Computed values

formula	case	method	remark	decadic logarithm of the forward rate coefficient in s⁻¹ at 200 °C	decadic logarithm of the forward rate coefficient in s⁻¹ at 300 °C	decadic logarithm of the forward rate coefficient in s⁻¹ at 400 °C
reaction Rh(C2H4)2(Cp)* → Rh(C2H4)(Cp)* + C2H4* on Rh(211) precovered with 1.7 (Cp) per nm²	surface cell area 1.78 nm²	harmonic transition-state theory on optB88-vdW//rev-vdW-DF2	the same calculation in rev-vdW-DF2 missed its lab check on clean surfaces' barriers; the layer rearranges into a higher form than its reference, and a lower one may exist; an adsorbate's ring lies on the surface, and has nearly left its metal; an adsorbed state may be short-lived; the search may have missed a lower arrangement of the layer; may be too fast, as any rise to the separated fragments isn't counted	12.5	12.5	12.5